Simulation summary

hydroxylated m-ZrO2(-111) slab with 4.5 bridge-bonded OH per nm² of surface, surface Zr atom (bonded to 6 O, and to N of the adsorbate; 1.5 Å below the adsorbate-free surface's top heavy atom) beside the adsorbed product of the step O-Zr(C5H5)(NMe2)2* → O-ZrH(C5H5)(NMe2)* + MeN=CH2 (earlier: ZrCp(NMe2)3 binds at O-H and loses NMe2 as HNMe2), surface concentration Γ = 0.75 nm⁻² by r2SCAN ΔSCF on r2SCAN+rVV10 geometries (remark: its lab check passed, but had no case like this; its calibration, in a metal, may not carry over; the product may have lower forms; less sure for a transition metal in a compound) -> Zr 3d5/2 BE (vs. E_vac of the adsorbate-free surface, one-point calibration to experiment) 186.03 eV
a-Al2O3 functionalized with OH at 7.2 groups/nm², Zr atom (bonded to 4 N, and to O of the surface) of intact adsorbed Zr(NEtMe)4, surface concentration Γ = 0.45 nm⁻² by r2SCAN ΔSCF on r2SCAN+rVV10 geometries (remark: its lab check passed, but had no case like this; one small patch, and a learned potential made the glass; the surface is metastable, as it has a lower form; its calibration, in a metal, may not carry over; at best metastable, as a reacted form is lower; a bond of the surface opens; less sure for a transition metal in a compound) -> Zr 3d5/2 BE (vs. E_vac of the adsorbate-free surface, one-point calibration to experiment) 185.94 eV
β-Si3N4(0001) with 6.0 F and 6.0 NH per nm², Zr atom (bonded to 4 Cl, and to F of the surface) of intact adsorbed ZrCl4, coverage 0.67 per nm² by HSE06 ΔSCF on r2SCAN+rVV10 geometries (remark: its lab check passed, but had no case like this; its calibration, in a metal, may not carry over; less sure, as electrons probably drifted into a level that the hole pulls down; less sure for a transition metal in a compound) -> Zr 3d5/2 BE (vs. E_vac of the adsorbate-free surface, one-point calibration to experiment) 188.24 eV
(0001) face of hexagonal-phase La2O3 after hydroxylation, with OH at an areal density of 10.0 nm⁻², Zr atom (in C7H12NOZr; bonded to O, N and 5 C, and to 3 O of the surface) of the adsorbed product of the step O-Zr(C5H5)(NMe2)2* + H2O → O-Zr(C5H5)(NMe2)(OH)* + HNMe2 (earlier: ZrCp(NMe2)3 binds at O-H and loses NMe2 as HNMe2), surface concentration Γ = 0.83 nm⁻² by PBEsol ΔSCF on r2SCAN+rVV10 geometries (remark: its lab check passed, but had no case like this; one of several forms of this termination; the surface is metastable, as it has a lower form; its calibration, in a metal, may not carry over; the product may have lower forms; a little less sure, as it converged slowly; less sure for a transition metal in a compound) -> Zr 3d5/2 BE (vs. E_vac of the adsorbate-free surface, one-point calibration to experiment) 184.38 eV
amorphous InGaZnO4 with 6.9 OH per nm², Zr atom (in C4H13N2OZr; bonded to O and 2 N, and to 2 O of the surface) of the adsorbed product of the step O-Zr(NMe2)3* + H2O → O-Zr(NMe2)2(OH)* + HNMe2 (earlier: Zr(NMe2)4 binds at O-H and loses NMe2 as HNMe2), coverage 0.86 per nm² by r2SCAN ΔSCF on r2SCAN+rVV10 geometries (remark: its lab check passed, but had no case like this; one small patch, and a learned potential made the glass; the surface is metastable, as it has a lower form; its calibration, in a metal, may not carry over; the product may have lower forms; less sure for a transition metal in a compound) -> Zr 3d5/2 BE (vs. E_vac of the adsorbate-free surface, one-point calibration to experiment) 185.91 eV